Relaxed structures from a DFT study of the reaction O-Cu(acac)* + N2H4 → O-Cu(NHNH2)* + Hacac (co-reactant's ligand exchange; following O-H* + Cu(acac)2 → O-Cu(acac)* + Hacac; the grafted Cu is bonded to one O of the surface) on α-cristobalite SiO2(101) with 4.9 single silanols per nm²

They can include metastable forms and reference structures, such as a clean host or a free molecule. Learned potentials proposed many of the starting structures, and made any amorphous part.

A slab (C5CuH26N2O66Si32, net moment 1 μB), relaxed in r2SCAN+rVV10 with the first 40 atoms held:
132
Lattice="12.8567 0 0 -2.0524 12.6918 0 0 0 27.5" pbc="T T F"
H 7.08 2.814 6
H 3.353 5.987 6
H -0.375 9.16 6
H 8.755 12.333 6
H 1.73 0.184 6.474
H 10.859 3.357 6.474
H 7.132 6.53 6.474
H 3.405 9.703 6.474
O 5.86 1.102 7.332
O 2.133 4.275 7.332
O 11.262 7.448 7.332
O 7.535 10.621 7.332
Si 6.589 2.542 7.355
Si 2.862 5.715 7.355
Si -0.866 8.888 7.355
Si 8.264 12.061 7.355
Si 2.254 0.294 7.843
O 9.266 0.518 7.774
Si 11.383 3.467 7.843
O 5.539 3.691 7.774
Si 7.656 6.64 7.843
O 1.812 6.864 7.774
Si 3.929 9.813 7.843
O 10.942 10.037 7.774
O 0 2.816 7.898
O 9.129 5.989 7.898
O 5.402 9.162 7.898
O 1.675 12.335 7.898
Si 5.232 0.017 8.345
O 2.383 1.84 8.29
Si 1.505 3.19 8.345
O 11.512 5.013 8.29
Si 10.634 6.363 8.345
O 7.785 8.186 8.29
Si 6.907 9.536 8.345
O 4.058 11.358 8.29
O 7.806 2.577 8.414
O 4.078 5.75 8.414
O 0.351 8.923 8.414
O 9.48 12.096 8.414
Si 9.108 1.72 8.853
O 10.406 2.679 8.863
Si 5.378 4.892 8.852
O 6.679 5.849 8.864
Si 1.65 8.069 8.852
O 2.957 9.016 8.863
Si 10.777 11.237 8.854
O -0.777 12.192 8.863
O 5.232 0.634 9.838
O 1.526 3.843 9.816
O 10.651 7.003 9.826
O 6.947 10.168 9.825
O 10.554 10.656 10.343
O 8.938 1.152 10.356
O 5.196 4.322 10.353
O 1.451 7.512 10.358
O 0.073 2.172 11.228
O 9.157 5.37 11.242
O 5.435 8.556 11.249
Si 4.572 0.414 11.3
Si 0.851 3.592 11.253
Si 9.966 6.774 11.261
Si 6.252 9.957 11.255
O 1.731 11.699 11.313
O 5.263 11.194 11.548
O 3.589 1.657 11.62
O -0.177 4.801 11.572
O 8.959 7.991 11.592
Si 9.407 1.384 11.891
Si 5.643 4.551 11.892
Si 1.902 7.74 11.894
Si 11.061 10.86 11.87
O -0.339 10.219 12.07
O 10.875 0.786 12.172
O 7.112 3.946 12.183
O 5.76 6.126 12.244
O 3.374 7.122 12.163
O -1.675 12.428 12.233
O 9.502 2.955 12.252
O 2.018 9.282 12.333
O 5.763 0.451 12.405
Si 12.437 1.128 12.378
O 2.001 3.63 12.382
Si 8.664 4.325 12.384
O 11.12 6.772 12.398
Si 4.924 7.497 12.369
O 7.391 9.96 12.406
Si 1.173 10.688 12.479
Si -0.407 5.91 12.727
Si 8.726 9.107 12.745
Si 5.038 12.289 12.723
O 8.347 0.61 12.835
Si 3.32 2.769 12.77
O 4.584 3.791 12.843
O 0.856 6.921 12.837
O 9.994 10.101 12.835
O -0.143 1.807 13.833
O 8.908 5.002 13.85
O 5.145 8.165 13.85
O 1.283 11.322 13.917
H 0.773 1.751 14.148
O 4.804 11.502 14.134
O 2.952 2.102 14.19
H 9.819 4.963 14.172
O -0.727 5.181 14.151
H 6.056 8.134 14.176
O 8.373 8.369 14.157
H 5.231 10.644 14.221
H -0.356 4.302 14.289
H 8.752 7.495 14.304
H 2.814 8.865 14.546
H 3.562 1.433 14.588
H 6.087 2.697 14.708
H 0.879 7.931 15.047
H 0.456 9.508 14.986
Cu 2.54 11.251 15.331
O 4.72 0.497 15.419
N 2.366 9.244 15.38
N 0.995 8.826 15.514
C 5.765 2.589 15.747
H 4.796 3.085 15.825
C 5.63 1.131 16.063
H 2.881 8.927 16.194
H 6.488 3.08 16.394
O 3.671 11.011 16.861
C 6.488 0.556 16.999
C 4.43 11.9 17.363
H 7.204 1.205 17.484
H 6.119 10.75 17.94
C 5.385 11.408 18.411
H 5.909 12.221 18.908
H 4.843 10.812 19.146

A slab (C5CuH26N2O66Si32, net moment 1 μB), relaxed in r2SCAN+rVV10 with the first 40 atoms held:
132
Lattice="12.8567 0 0 -2.0524 12.6918 0 0 0 27.5" pbc="T T F"
H 7.08 2.814 6
H 3.353 5.987 6
H -0.375 9.16 6
H 8.755 12.333 6
H 1.73 0.184 6.474
H 10.859 3.357 6.474
H 7.132 6.53 6.474
H 3.405 9.703 6.474
O 5.86 1.102 7.332
O 2.133 4.275 7.332
O 11.262 7.448 7.332
O 7.535 10.621 7.332
Si 6.589 2.542 7.355
Si 2.862 5.715 7.355
Si -0.866 8.888 7.355
Si 8.264 12.061 7.355
Si 2.254 0.294 7.843
O 9.266 0.518 7.774
Si 11.383 3.467 7.843
O 5.539 3.691 7.774
Si 7.656 6.64 7.843
O 1.812 6.864 7.774
Si 3.929 9.813 7.843
O 10.942 10.037 7.774
O 0 2.816 7.898
O 9.129 5.989 7.898
O 5.402 9.162 7.898
O 1.675 12.335 7.898
Si 5.232 0.017 8.345
O 2.383 1.84 8.29
Si 1.505 3.19 8.345
O 11.512 5.013 8.29
Si 10.634 6.363 8.345
O 7.785 8.186 8.29
Si 6.907 9.536 8.345
O 4.058 11.358 8.29
O 7.806 2.577 8.414
O 4.078 5.75 8.414
O 0.351 8.923 8.414
O 9.48 12.096 8.414
Si 9.109 1.721 8.849
Si 1.647 8.068 8.85
O 10.407 2.68 8.863
Si 5.378 4.892 8.852
O 6.679 5.849 8.864
O 2.957 9.013 8.866
Si 10.779 11.237 8.854
O -0.776 12.193 8.863
O 5.243 0.634 9.838
O 1.54 3.848 9.813
O 10.66 7.008 9.823
O 6.92 10.156 9.835
O 1.418 7.504 10.347
O 10.567 10.66 10.346
O 8.948 1.151 10.353
O 5.201 4.314 10.352
O 0.111 2.15 11.211
Si 0.874 3.577 11.249
O 9.159 5.379 11.229
Si 4.604 0.39 11.303
Si 9.981 6.775 11.26
O 5.476 8.541 11.329
Si 6.278 9.948 11.296
O 1.793 11.658 11.313
O 3.595 1.61 11.638
O -0.169 4.769 11.58
O 8.986 7.993 11.605
O 5.28 11.176 11.616
Si 9.444 1.401 11.875
Si 5.66 4.529 11.889
Si 1.908 7.697 11.874
Si 11.098 10.855 11.867
O -0.3 10.212 12.047
O 3.375 7.045 12.065
O 10.905 0.785 12.152
O 9.548 2.973 12.225
O 7.134 3.923 12.165
O -1.639 12.422 12.241
O 5.768 6.097 12.262
O 2.044 9.232 12.335
O 5.798 0.444 12.403
Si 12.467 1.119 12.366
O 2.028 3.612 12.376
Si 8.68 4.325 12.367
O 11.138 6.75 12.393
Si 4.901 7.452 12.383
O 7.451 9.973 12.408
Si 1.217 10.648 12.468
Si -0.397 5.882 12.729
Si 5.089 12.311 12.749
O 8.383 0.655 12.84
Si 3.338 2.742 12.768
O 4.613 3.747 12.839
O 0.874 6.883 12.835
Si 8.773 9.109 12.763
O 10.047 10.097 12.845
O -0.127 1.812 13.82
O 8.915 4.993 13.839
O 4.947 8.052 13.897
O 1.326 11.281 13.91
H 0.788 1.76 14.139
O 2.963 2.092 14.199
H 9.831 4.978 14.152
O -0.722 5.155 14.153
H 5.779 8.432 14.2
O 8.461 8.386 14.187
O 4.957 11.544 14.182
H -0.373 4.264 14.277
H 8.71 7.46 14.276
H 3.558 1.41 14.586
H 6.161 2.607 14.599
H 2.914 8.839 14.56
H 0.511 9.414 14.949
H 0.982 7.854 14.997
H 5.265 12.036 14.954
Cu 2.554 11.196 15.333
O 4.749 0.455 15.429
N 2.423 9.203 15.378
N 1.062 8.745 15.48
C 5.871 2.523 15.65
H 4.916 3.041 15.747
C 5.713 1.075 15.994
H 2.925 8.897 16.205
H 6.625 3.011 16.263
C 6.626 0.48 16.878
O 3.653 10.992 16.904
H 7.388 1.114 17.308
C 4.48 11.851 17.339
H 5.992 10.532 18.039
C 5.406 11.371 18.418
H 6.076 12.152 18.77
H 4.812 10.995 19.253

A slab (C5CuH22O66Si32, net moment 1 μB), relaxed in r2SCAN+rVV10 with the first 40 atoms held:
126
Lattice="12.8567 0 0 -2.0524 12.6918 0 0 0 27.5" pbc="T T F"
H 7.08 2.814 6
H 3.353 5.987 6
H -0.375 9.16 6
H 8.755 12.333 6
H 1.73 0.184 6.474
H 10.859 3.357 6.474
H 7.132 6.53 6.474
H 3.405 9.703 6.474
O 5.86 1.102 7.332
O 2.133 4.275 7.332
O 11.262 7.448 7.332
O 7.535 10.621 7.332
Si 6.589 2.542 7.355
Si 2.862 5.715 7.355
Si -0.866 8.888 7.355
Si 8.264 12.061 7.355
Si 2.254 0.294 7.843
O 9.266 0.518 7.774
Si 11.383 3.467 7.843
O 5.539 3.691 7.774
Si 7.656 6.64 7.843
O 1.812 6.864 7.774
Si 3.929 9.813 7.843
O 10.942 10.037 7.774
O 0 2.816 7.898
O 9.129 5.989 7.898
O 5.402 9.162 7.898
O 1.675 12.335 7.898
Si 5.232 0.017 8.345
O 2.383 1.84 8.29
Si 1.505 3.19 8.345
O 11.512 5.013 8.29
Si 10.634 6.363 8.345
O 7.785 8.186 8.29
Si 6.907 9.536 8.345
O 4.058 11.358 8.29
O 7.806 2.577 8.414
O 4.078 5.75 8.414
O 0.351 8.923 8.414
O 9.48 12.096 8.414
Si 9.108 1.719 8.853
O 10.407 2.677 8.864
Si 5.379 4.895 8.853
O 6.681 5.85 8.863
Si 1.65 8.065 8.855
O 2.953 9.019 8.862
Si 10.777 11.237 8.853
O -0.776 12.192 8.864
O 5.212 0.631 9.842
O 1.521 3.846 9.815
O 10.651 7.007 9.824
O 6.958 10.184 9.816
O 10.554 10.661 10.343
O 8.933 1.148 10.357
O 5.209 4.337 10.362
O 1.463 7.486 10.351
O 0.076 2.182 11.24
O 5.431 8.564 11.207
Si 6.251 9.96 11.237
Si 4.568 0.442 11.314
Si 0.841 3.61 11.252
O 9.175 5.372 11.253
Si 9.972 6.783 11.263
O 1.701 11.744 11.377
O 5.255 11.196 11.524
O 3.608 1.7 11.65
O -0.191 4.812 11.571
O 8.958 7.996 11.589
Si 9.405 1.374 11.891
Si 5.663 4.588 11.896
Si 1.918 7.725 11.89
Si 11.057 10.864 11.872
O -0.348 10.213 12.073
O 10.877 0.781 12.166
O 7.122 3.966 12.201
O 5.793 6.162 12.242
O 3.395 7.118 12.152
O -1.669 12.433 12.234
O 9.496 2.945 12.253
O 2.032 9.284 12.257
O 5.774 0.462 12.403
Si 12.437 1.13 12.378
O 1.998 3.664 12.376
Si 8.68 4.327 12.393
O 11.126 6.796 12.397
Si 4.935 7.526 12.356
O 7.385 9.965 12.391
Si 1.168 10.648 12.47
Si -0.404 5.929 12.729
Si 8.719 9.115 12.737
Si 5.039 12.276 12.708
O 8.351 0.591 12.842
Si 3.329 2.836 12.775
O 0.868 6.918 12.828
O 9.982 10.115 12.833
O 4.595 3.848 12.856
O -0.158 1.801 13.842
O 5.184 8.239 13.809
O 8.94 4.987 13.864
O 1.281 11.192 13.957
O -0.756 5.187 14.14
H 6.098 8.195 14.128
H 5.008 10.524 14.108
O 4.785 11.465 14.106
H 0.757 1.762 14.159
O 2.965 2.204 14.218
H 9.865 4.978 14.153
O 8.362 8.383 14.152
H -0.355 4.324 14.295
H 8.76 7.521 14.314
H 3.652 1.657 14.654
H 6.564 2.763 14.812
Cu 2.522 11.567 15.197
O 4.898 0.735 15.363
C 6.154 2.663 15.822
H 5.233 3.248 15.842
C 5.854 1.219 16.07
H 6.869 3.064 16.536
O 3.493 11.065 16.683
C 6.595 0.483 16.991
C 4.341 11.816 17.267
H 7.371 0.997 17.537
H 5.815 10.402 17.823
C 5.17 11.136 18.312
H 5.785 11.836 18.871
H 4.518 10.586 18.992

A slab (CuH18N2O64Si32, net moment 1 μB), relaxed in r2SCAN+rVV10 with the first 40 atoms held:
117
Lattice="12.8567 0 0 -2.0524 12.6918 0 0 0 27.5" pbc="T T F"
H 7.08 2.814 6
H 3.353 5.987 6
H -0.375 9.16 6
H 8.755 12.333 6
H 1.73 0.184 6.474
H 10.859 3.357 6.474
H 7.132 6.53 6.474
H 3.405 9.703 6.474
O 5.86 1.102 7.332
O 2.133 4.275 7.332
O 11.262 7.448 7.332
O 7.535 10.621 7.332
Si 6.589 2.542 7.355
Si 2.862 5.715 7.355
Si -0.866 8.888 7.355
Si 8.264 12.061 7.355
Si 2.254 0.294 7.843
O 9.266 0.518 7.774
Si 11.383 3.467 7.843
O 5.539 3.691 7.774
Si 7.656 6.64 7.843
O 1.812 6.864 7.774
Si 3.929 9.813 7.843
O 10.942 10.037 7.774
O 0 2.816 7.898
O 9.129 5.989 7.898
O 5.402 9.162 7.898
O 1.675 12.335 7.898
Si 5.232 0.017 8.345
O 2.383 1.84 8.29
Si 1.505 3.19 8.345
O 11.512 5.013 8.29
Si 10.634 6.363 8.345
O 7.785 8.186 8.29
Si 6.907 9.536 8.345
O 4.058 11.358 8.29
O 7.806 2.577 8.414
O 4.078 5.75 8.414
O 0.351 8.923 8.414
O 9.48 12.096 8.414
Si 10.778 11.24 8.841
Si 9.105 1.716 8.857
O 10.406 2.675 8.864
Si 5.376 4.891 8.858
O 6.68 5.846 8.865
Si 1.649 8.067 8.853
O 2.956 9.017 8.864
O -0.775 12.192 8.865
O 5.286 0.666 9.815
O 1.528 3.832 9.828
O 10.635 6.997 9.831
O 6.94 10.159 9.832
O 10.552 10.652 10.324
O 8.936 1.128 10.354
O 5.178 4.332 10.362
O 1.44 7.51 10.355
O 0.096 2.162 11.248
Si 4.636 0.407 11.263
Si 0.886 3.574 11.281
O 9.223 5.331 11.287
Si 9.992 6.753 11.288
O 5.497 8.515 11.293
Si 6.294 9.926 11.288
O 1.84 11.669 11.254
O 3.596 1.603 11.572
O 5.287 11.141 11.619
O -0.123 4.781 11.653
O 8.977 7.954 11.657
Si -1.727 10.852 11.818
Si 9.431 1.329 11.887
Si 5.664 4.509 11.901
Si 1.957 7.72 11.876
O -0.258 10.21 11.94
O 10.908 0.721 12.125
O 7.14 3.892 12.102
O 3.415 7.059 12.06
O -1.602 12.415 12.207
O 9.53 2.897 12.253
O 5.772 6.067 12.318
O 2.106 9.269 12.295
O 5.804 0.459 12.381
Si 12.458 1.089 12.364
O 2.049 3.574 12.405
Si 8.68 4.263 12.389
O 11.179 6.787 12.388
Si 4.947 7.45 12.391
O 7.467 9.939 12.407
Si 1.253 10.655 12.386
Si 3.366 2.693 12.746
O 4.629 3.699 12.849
Si -0.354 5.941 12.754
O 0.908 6.947 12.848
Si 8.813 9.123 12.77
O 10.102 10.093 12.816
Si 5.054 12.267 12.764
O 8.402 0.537 12.854
O -0.162 1.719 13.848
O 1.35 11.34 13.835
O 8.838 4.89 13.878
O 5.192 8.05 13.884
H 0.759 1.727 14.146
O 3.027 1.911 14.136
H 4.964 8.972 14.052
H 3.301 0.983 14.185
H 9.736 4.961 14.221
O -0.691 5.308 14.223
O 4.771 11.521 14.184
O 8.71 8.513 14.281
H 3.843 11.531 14.449
H -0.258 4.484 14.465
H 7.898 8.036 14.486
Cu 0.109 10.515 14.873
H -0.657 7.741 15.269
H 10.494 7.94 15.257
N -1.296 9.61 15.541
N 11.4 8.276 15.574
H 10.647 10.043 15.632

A slab (CuH18N2O64Si32, net moment 1 μB), relaxed in r2SCAN+rVV10 with the first 40 atoms held:
117
Lattice="12.8567 0 0 -2.0524 12.6918 0 0 0 27.5" pbc="T T F"
H 7.08 2.814 6
H 3.353 5.987 6
H -0.375 9.16 6
H 8.755 12.333 6
H 1.73 0.184 6.474
H 10.859 3.357 6.474
H 7.132 6.53 6.474
H 3.405 9.703 6.474
O 5.86 1.102 7.332
O 2.133 4.275 7.332
O 11.262 7.448 7.332
O 7.535 10.621 7.332
Si 6.589 2.542 7.355
Si 2.862 5.715 7.355
Si -0.866 8.888 7.355
Si 8.264 12.061 7.355
Si 2.254 0.294 7.843
O 9.266 0.518 7.774
Si 11.383 3.467 7.843
O 5.539 3.691 7.774
Si 7.656 6.64 7.843
O 1.812 6.864 7.774
Si 3.929 9.813 7.843
O 10.942 10.037 7.774
O 0 2.816 7.898
O 9.129 5.989 7.898
O 5.402 9.162 7.898
O 1.675 12.335 7.898
Si 5.232 0.017 8.345
O 2.383 1.84 8.29
Si 1.505 3.19 8.345
O 11.512 5.013 8.29
Si 10.634 6.363 8.345
O 7.785 8.186 8.29
Si 6.907 9.536 8.345
O 4.058 11.358 8.29
O 7.806 2.577 8.414
O 4.078 5.75 8.414
O 0.351 8.923 8.414
O 9.48 12.096 8.414
Si 1.65 8.066 8.846
Si 10.778 11.239 8.847
Si 9.105 1.717 8.858
O 10.406 2.675 8.865
Si 5.374 4.892 8.853
O 6.682 5.842 8.867
O 2.955 9.018 8.864
O -0.774 12.192 8.864
O 5.29 0.664 9.816
O 1.525 3.84 9.825
O 10.643 6.973 9.842
O 6.952 10.172 9.825
O 1.45 7.476 10.333
O 10.562 10.664 10.338
O 8.929 1.141 10.361
O 5.149 4.331 10.352
O 0.143 2.142 11.245
Si 4.665 0.406 11.274
Si 0.912 3.566 11.288
Si 10.055 6.746 11.326
O 5.588 8.485 11.293
Si 6.345 9.916 11.292
O 1.862 11.676 11.285
O 9.275 5.328 11.367
O 3.628 1.597 11.6
O 5.306 11.1 11.644
O -0.114 4.746 11.699
O 9.038 7.946 11.691
Si 2.017 7.694 11.831
Si -1.689 10.85 11.827
Si 9.445 1.307 11.89
Si 5.683 4.483 11.872
O -0.22 10.204 11.917
O 7.155 3.829 11.992
O 3.482 7.035 11.982
O 10.931 0.711 12.081
O 2.17 9.249 12.214
O -1.574 12.411 12.232
O 9.526 2.865 12.316
O 5.832 6.032 12.314
O 5.849 0.454 12.375
Si 12.475 1.08 12.357
O 2.093 3.58 12.392
Si 8.669 4.232 12.385
O 11.265 6.784 12.398
Si 5.004 7.417 12.366
O 7.535 9.956 12.388
Si 1.292 10.616 12.38
Si 3.396 2.698 12.76
Si -0.27 5.936 12.785
O 1.002 6.928 12.832
Si 8.864 9.126 12.789
O 10.17 10.077 12.844
Si 5.078 12.24 12.775
O 8.439 0.493 12.864
O 4.673 3.69 12.86
O -0.209 1.741 13.837
O 8.781 4.903 13.866
O 5.2 8.007 13.872
O 1.397 11.201 13.871
H 4.969 8.928 14.038
H 3.321 1.022 14.244
H 0.696 1.777 14.175
O 3.053 1.947 14.164
O 4.771 11.52 14.203
O -0.434 5.348 14.299
O 8.741 8.543 14.301
H -0.658 4.416 14.378
H 3.83 11.485 14.421
H 7.946 8.044 14.512
H 8.477 4.382 14.612
Cu 0.603 9.899 14.874
H 10.774 8.637 15.156
H 11.278 7.016 15.35
N -0.123 8.382 15.525
N 11.448 7.996 15.552
H 0.461 7.57 15.699

A slab (CuH18N2O64Si32, net moment 1 μB), relaxed in r2SCAN+rVV10 with the first 40 atoms held:
117
Lattice="12.8567 0 0 -2.0524 12.6918 0 0 0 27.5" pbc="T T F"
H 7.08 2.814 6
H 3.353 5.987 6
H -0.375 9.16 6
H 8.755 12.333 6
H 1.73 0.184 6.474
H 10.859 3.357 6.474
H 7.132 6.53 6.474
H 3.405 9.703 6.474
O 5.86 1.102 7.332
O 2.133 4.275 7.332
O 11.262 7.448 7.332
O 7.535 10.621 7.332
Si 6.589 2.542 7.355
Si 2.862 5.715 7.355
Si -0.866 8.888 7.355
Si 8.264 12.061 7.355
Si 2.254 0.294 7.843
O 9.266 0.518 7.774
Si 11.383 3.467 7.843
O 5.539 3.691 7.774
Si 7.656 6.64 7.843
O 1.812 6.864 7.774
Si 3.929 9.813 7.843
O 10.942 10.037 7.774
O 0 2.816 7.898
O 9.129 5.989 7.898
O 5.402 9.162 7.898
O 1.675 12.335 7.898
Si 5.232 0.017 8.345
O 2.383 1.84 8.29
Si 1.505 3.19 8.345
O 11.512 5.013 8.29
Si 10.634 6.363 8.345
O 7.785 8.186 8.29
Si 6.907 9.536 8.345
O 4.058 11.358 8.29
O 7.806 2.577 8.414
O 4.078 5.75 8.414
O 0.351 8.923 8.414
O 9.48 12.096 8.414
Si 9.105 1.719 8.847
O 10.409 2.673 8.866
Si 5.38 4.894 8.853
O 6.682 5.848 8.864
Si 1.65 8.067 8.859
O 2.956 9.017 8.861
Si 10.774 11.235 8.851
O -0.779 12.193 8.866
O 5.23 0.632 9.844
O 1.52 3.819 9.829
O 10.672 7.012 9.82
O 6.963 10.184 9.815
O 8.902 1.144 10.342
O 10.526 10.65 10.332
O 5.213 4.334 10.364
O 1.467 7.507 10.364
O 9.269 5.314 11.23
O 5.498 8.515 11.205
Si 6.288 9.928 11.248
Si 4.607 0.38 11.318
O 0.127 2.162 11.328
Si 0.894 3.588 11.29
Si 10.016 6.751 11.262
O 1.744 11.683 11.319
O -0.134 4.783 11.632
O 8.967 7.926 11.608
O 5.275 11.139 11.566
O 3.632 1.624 11.694
Si 11.076 10.801 11.848
Si 9.416 1.335 11.862
Si 5.719 4.562 11.887
Si 1.951 7.734 11.899
O -0.322 10.155 11.965
O 10.883 0.688 12.054
O 7.188 3.944 12.134
O 3.428 7.106 12.116
O 9.56 2.895 12.256
O 5.822 6.126 12.267
O 2.059 9.28 12.314
O -1.663 12.367 12.253
O 5.805 0.382 12.416
Si 12.424 1.052 12.357
O 2.082 3.631 12.382
Si 8.744 4.283 12.369
O 11.173 6.784 12.391
Si 4.968 7.496 12.355
O 7.442 9.935 12.381
Si 1.162 10.64 12.451
Si 8.75 9.061 12.745
O 8.381 0.576 12.839
Si 3.415 2.802 12.778
Si -0.358 5.934 12.754
O 0.92 6.908 12.844
O 10.034 10.037 12.832
Si 5.09 12.227 12.751
O 4.688 3.787 12.864
O -0.206 1.712 13.844
O 8.981 4.953 13.839
O 5.175 8.213 13.808
O 1.147 11.269 13.894
H 9.901 4.961 14.139
H 6.085 8.221 14.139
O -0.729 5.234 14.184
O 8.385 8.351 14.167
H 4.843 10.507 14.152
O 4.997 11.46 14.181
O 3.2 2.227 14.292
H 8.755 7.476 14.328
H 2.404 1.696 14.409
H -0.218 4.459 14.435
H 12.356 1.179 14.587
Cu 2.255 12.232 14.907
H 4.56 2.29 15.758
N 5.448 0.539 15.863
H 6.357 0.181 16.133
N 5.305 1.823 16.264
H 6.163 2.355 16.333

A slab (CuH18N2O64Si32, net moment 1 μB), relaxed in r2SCAN+rVV10 with the first 40 atoms held:
117
Lattice="12.8567 0 0 -2.0524 12.6918 0 0 0 27.5" pbc="T T F"
H 7.08 2.814 6
H 3.353 5.987 6
H -0.375 9.16 6
H 8.755 12.333 6
H 1.73 0.184 6.474
H 10.859 3.357 6.474
H 7.132 6.53 6.474
H 3.405 9.703 6.474
O 5.86 1.102 7.332
O 2.133 4.275 7.332
O 11.262 7.448 7.332
O 7.535 10.621 7.332
Si 6.589 2.542 7.355
Si 2.862 5.715 7.355
Si -0.866 8.888 7.355
Si 8.264 12.061 7.355
Si 2.254 0.294 7.843
O 9.266 0.518 7.774
Si 11.383 3.467 7.843
O 5.539 3.691 7.774
Si 7.656 6.64 7.843
O 1.812 6.864 7.774
Si 3.929 9.813 7.843
O 10.942 10.037 7.774
O 0 2.816 7.898
O 9.129 5.989 7.898
O 5.402 9.162 7.898
O 1.675 12.335 7.898
Si 5.232 0.017 8.345
O 2.383 1.84 8.29
Si 1.505 3.19 8.345
O 11.512 5.013 8.29
Si 10.634 6.363 8.345
O 7.785 8.186 8.29
Si 6.907 9.536 8.345
O 4.058 11.358 8.29
O 7.806 2.577 8.414
O 4.078 5.75 8.414
O 0.351 8.923 8.414
O 9.48 12.096 8.414
Si 1.649 8.066 8.849
Si 10.778 11.24 8.845
Si 9.105 1.716 8.857
O 10.407 2.675 8.864
Si 5.376 4.892 8.857
O 6.681 5.846 8.865
O 2.955 9.017 8.864
O -0.774 12.192 8.865
O 5.283 0.666 9.816
O 1.526 3.837 9.827
O 10.648 6.992 9.832
O 6.944 10.161 9.831
O 1.434 7.486 10.34
O 10.557 10.662 10.335
O 8.932 1.133 10.357
O 5.172 4.336 10.362
O 0.113 2.15 11.238
Si 4.643 0.413 11.268
Si 0.89 3.569 11.28
O 9.238 5.33 11.294
Si 10.007 6.752 11.291
O 5.518 8.516 11.302
Si 6.313 9.928 11.292
O 1.839 11.68 11.271
O 3.606 1.609 11.585
O 8.993 7.956 11.648
O 5.302 11.139 11.627
O -0.131 4.761 11.669
Si -1.716 10.854 11.83
Si 9.434 1.329 11.888
Si 5.669 4.512 11.896
Si 1.97 7.699 11.852
O -0.246 10.214 11.947
O 3.431 7.04 12.023
O 10.913 0.723 12.112
O 7.143 3.886 12.079
O 2.123 9.253 12.244
O -1.599 12.415 12.231
O 9.534 2.896 12.262
O 5.789 6.067 12.32
O 5.818 0.464 12.378
Si 12.461 1.091 12.362
O 2.056 3.58 12.402
Si 8.679 4.26 12.384
O 11.195 6.784 12.395
Si 4.954 7.445 12.384
O 7.493 9.943 12.403
Si 1.269 10.637 12.383
Si 3.373 2.705 12.752
Si -0.338 5.935 12.76
O 0.935 6.925 12.836
Si 8.832 9.115 12.772
O 10.132 10.074 12.833
Si 5.063 12.268 12.769
O 8.412 0.536 12.861
O 4.636 3.709 12.853
O -0.175 1.754 13.835
O 8.808 4.887 13.878
O 5.155 8.041 13.885
O 1.395 11.262 13.857
H 4.969 8.974 14.041
H 3.324 1.02 14.227
H 0.735 1.725 14.163
O 3.032 1.938 14.15
H 9.701 4.967 14.229
O -0.654 5.297 14.238
O 4.764 11.527 14.188
O 8.748 8.492 14.271
H -0.329 4.405 14.4
H 3.826 11.511 14.419
H 7.982 7.95 14.484
Cu 0.608 10.019 14.924
H 10.835 8.669 15.072
H 11.368 7.102 15.498
N 11.487 8.103 15.6
N -0.106 8.549 15.676
H 0.483 7.807 16.039

A slab (CuH18N2O64Si32, net moment 1 μB), relaxed in r2SCAN+rVV10 with the first 40 atoms held:
117
Lattice="12.8567 0 0 -2.0524 12.6918 0 0 0 27.5" pbc="T T F"
H 7.08 2.814 6
H 3.353 5.987 6
H -0.375 9.16 6
H 8.755 12.333 6
H 1.73 0.184 6.474
H 10.859 3.357 6.474
H 7.132 6.53 6.474
H 3.405 9.703 6.474
O 5.86 1.102 7.332
O 2.133 4.275 7.332
O 11.262 7.448 7.332
O 7.535 10.621 7.332
Si 6.589 2.542 7.355
Si 2.862 5.715 7.355
Si -0.866 8.888 7.355
Si 8.264 12.061 7.355
Si 2.254 0.294 7.843
O 9.266 0.518 7.774
Si 11.383 3.467 7.843
O 5.539 3.691 7.774
Si 7.656 6.64 7.843
O 1.812 6.864 7.774
Si 3.929 9.813 7.843
O 10.942 10.037 7.774
O 0 2.816 7.898
O 9.129 5.989 7.898
O 5.402 9.162 7.898
O 1.675 12.335 7.898
Si 5.232 0.017 8.345
O 2.383 1.84 8.29
Si 1.505 3.19 8.345
O 11.512 5.013 8.29
Si 10.634 6.363 8.345
O 7.785 8.186 8.29
Si 6.907 9.536 8.345
O 4.058 11.358 8.29
O 7.806 2.577 8.414
O 4.078 5.75 8.414
O 0.351 8.923 8.414
O 9.48 12.096 8.414
Si 9.106 1.72 8.851
O 10.407 2.676 8.864
Si 5.376 4.892 8.859
O 6.681 5.846 8.864
Si 1.65 8.069 8.861
O 2.958 9.015 8.862
Si 10.775 11.237 8.851
O -0.776 12.189 8.865
O 5.284 0.632 9.833
O 1.528 3.823 9.828
O 10.655 7.001 9.825
O 6.942 10.171 9.823
O 10.519 10.665 10.338
O 8.923 1.152 10.353
O 5.179 4.34 10.368
O 1.451 7.548 10.38
O 0.061 2.155 11.235
O 9.175 5.339 11.223
O 5.479 8.49 11.227
O 1.732 11.652 11.204
Si 4.587 0.36 11.262
Si 0.861 3.565 11.269
Si 9.973 6.749 11.258
Si 6.258 9.913 11.252
O 3.587 1.595 11.557
O -0.146 4.781 11.609
O 8.954 7.955 11.597
O 5.233 11.12 11.568
Si 9.381 1.37 11.89
Si 5.622 4.526 11.917
Si 1.89 7.763 11.929
Si 11.033 10.852 11.863
O -0.36 10.217 12.016
O 10.849 0.765 12.162
O 7.107 3.947 12.166
O 3.367 7.155 12.171
O 9.482 2.935 12.275
O 5.706 6.088 12.331
O -1.699 12.415 12.254
O 5.732 0.357 12.416
Si 12.406 1.115 12.377
O 2.018 3.552 12.4
Si 8.657 4.317 12.377
O 11.124 6.75 12.393
Si 4.919 7.495 12.387
O 1.988 9.307 12.384
O 7.405 9.939 12.392
Si 1.142 10.703 12.404
Si 3.338 2.671 12.739
Si -0.399 5.905 12.749
Si 8.726 9.076 12.744
Si 5.037 12.233 12.728
O 8.317 0.584 12.821
O 4.587 3.699 12.849
O 0.85 6.924 12.85
O 9.993 10.073 12.837
O -0.2 1.797 13.839
O 8.903 5.022 13.831
O 5.161 8.243 13.826
O 1.227 11.519 13.77
H 3.179 0.902 14.08
O 3.018 1.863 14.115
H 9.816 4.989 14.15
H 6.079 8.232 14.136
H 4.861 10.477 14.07
H 0.713 1.752 14.157
O -0.745 5.172 14.165
O 8.373 8.342 14.159
O 4.923 11.441 14.159
H -0.397 4.282 14.291
H 8.692 7.439 14.271
Cu 2.184 11.099 15.221
H 4.857 11.49 16.123
N 3.14 10.692 16.679
N 4.379 11.153 16.952
H 2.792 10.152 17.463
H 4.935 10.594 17.586
